Calculated properties

[r2SCAN+rVV10] struvite-(K) (KMgPO4·6H2O): H–O nearest-neighbor distance = 0.98 Å, P–O nearest-neighbor distance = 1.54 Å, Mg–O nearest-neighbor distance = 2.05 Å, K–O nearest-neighbor distance = 2.80 Å
[HSE06] Na2FeAlSi4O12 (space group C2): largest unsigned sphere-projected magnetic moment among iron sites = 4.02 μB, largest unsigned sphere-projected magnetic moment among oxygen sites = 0.11 μB
[r2SCAN+rVV10] Bi2Sn2Te5 (space group P-3m1): plasma energy = 0.70 eV, rms band velocity at the Fermi level = 4.22 ×10⁵ m/s, ρ0 × λ = 462 ×10⁻¹⁶ Ω m², plasma frequency along the direction where it is lowest = 0.44 eV, largest principal value of ωp = 0.79 eV, ρ × λ (best axis) = 365 ×10⁻¹⁶ Ω m²
[r2SCAN+rVV10] Sr6PdN (space group C2/m): principal component of the electric field gradient at the nitrogen site = -0.39 ×10²¹ V/m², asymmetry parameter of the electric field gradient at N = 0.10, N quadrupolar coupling constant CQ (absolute value) = 0.194 MHz, maximum nitrogen nuclear quadrupole resonance (NQR) frequency = 0.151 MHz